First-principles data

Formula, System, Theory, Remark, Upper bound on log10(k∞/cm³ molecule⁻¹ s⁻¹) at 100 °C, Upper bound on log10(k∞/cm³ molecule⁻¹ s⁻¹) at 200 °C, Upper bound on log10(k∞/cm³ molecule⁻¹ s⁻¹) at 300 °C, Upper bound on log10(k∞/cm³ molecule⁻¹ s⁻¹) at 400 °C
vapor-phase oxidative addition (OA) step Ni(CO)3 + SiH2Cl2 → NiH(SiHCl2)(CO)3, -, collision-limit rate theory on PBE0-D3(BJ)//ωB97X-D3(BJ), "the same calculation in ωB97M-V missed its lab check on rates; no saddle was found, and the real rate may be far lower; may be far slower at low pressure; the bond is only partly broken in the product", -10.7, -11.4, -11.8, -12.1
protonolysis reaction GaF3(g) + N2H4(g) → Ga(NH2NH)F2(g) + HF(g), -, collision-limit rate theory on PBE0-D3(BJ)//ωB97X-D3(BJ), "the same calculation in ωB97M-V missed its lab check on rates; no saddle was found, and the real rate may be far lower; the pair may be trapped as a complex", -13.2, -12.4, -11.8, -11.4
protonolysis reaction RhCl(CO)2(g) + CH3OH(g) → Rh(CH3O)(CO)2(g) + HCl(g), -, collision-limit rate theory on CCSD(T)//ωB97X-D3(BJ), "the same calculation in ωB97M-V missed its lab check on rates; no saddle was found, and the real rate may be far lower", -20.4, -18.2, -16.7, -15.7
gas-phase reaction Al(CH3CH(CH3)O)(CH3)2 + B(OH)(OSiH3)2 → Al(OB(OSiH3)2)(CH3)2 + CH3CH(CH3)OH, second reactant: a molecular model of boron's hydroxyl; surface modeled: silica, collision-limit rate theory on ωB97M-V//ωB97X-D3(BJ), "not checked against measurements; no saddle was found, and the real rate may be far lower; the pair has a much lower bound form, so the molecule may stay on the site instead; the new group bends back onto the metal, which a surface may not allow", -9.6, -9.6, -9.6, -9.6
gas-phase ligand exchange between InCl3 and AlH(CH3)2 to form InHCl2 and Al(CH3)2Cl, -, collision theory for hard spheres 5 Å across, "not checked against measurements; no saddle was found, and the real rate may be far lower", -9.5, -9.4, -9.4, -9.4
the gas-phase oxidative addition Ru(CH3)Cp(CO) + SiH2Cl2 → RuH(SiHCl2)(CH3)Cp(CO), -, collision theory for hard spheres 5 Å across, "not checked against measurements; no saddle was found, and the real rate may be far lower; may be far slower at low pressure", -9.6, -9.5, -9.5, -9.4
the gas-phase ligand exchange HfI4 + AlCl3 → HfClI3 + AlCl2I, -, collision-limit rate theory on r2SCAN-D4//ωB97X-D3(BJ), "not checked against measurements; no saddle was found, and the real rate may be far lower", -9.7, -9.6, -9.6, -9.6
the gas-phase oxidative addition Mo(CH2CHCH2)Cp(CO) + SiH4 → MoH(CH2CHCH2)(SiH3)Cp(CO), -, collision theory for hard spheres 5 Å across, "not checked against measurements; no saddle was found, and the real rate may be far lower; may be far slower at low pressure", -9.4, -9.3, -9.3, -9.3